Formula & Method & Remark & Thermodynamic threshold (T = 0 K) [eV] \\
\hline
electron-induced heterolytic dissociation Cr(CO)$_4$ → Cr(CO)$_3$⁻ + CO⁺ in the gas phase & B2GP-PLYP-D3(BJ)//ωB97X-D3(BJ) & not checked against measurements; the double hybrid and the other functionals disagree; a ground state's spin is unsure & 15.65 \\
gas-phase dissociative electron attachment e⁻ + InMe2Cl → InMe2⁻ + Cl & PBE0-D3(BJ)//ωB97X-D3(BJ) & not checked against measurements & 3.12 \\